Computed values

- amorphous InGaZnO4 with a low mass density of 5.53 g cm⁻³, O atom (bonded to 3 In and 1 Zn; 2.91 Å from the defect) at an O vacancy holding one H (charge -1; as H on metal; the missing O was bonded to 3 In and 1 Ga; nearest metals Zn at 1.4 Å, In at 1.8 Å, In at 2.3 Å, Ga at 3.0 Å and Ga at 3.5 Å): LAK on r2SCAN geometries (remark: such values missed their lab check; a learned potential made the glass; metals trap two of the electrons, and in HSE06 such forms are almost never as stable as charge +1; includes a lasting rearrangement of the glass) nuclear quadrupole coupling constant C_Q of ¹⁷O 3.32 MHz
- amorphous multicomponent oxide with In, Ga and Zn cations in a mole ratio of 3:1:1, O atom (bonded to 2 In, 1 Ga and 1 Zn at 1.87 to 2.27 Å), sample 3, generated by quenching, no defect introduced: HSE06 on r2SCAN geometries (remark: such values missed their lab check; a learned potential made the glass) nuclear quadrupole coupling constant C_Q of ¹⁷O -1.77 MHz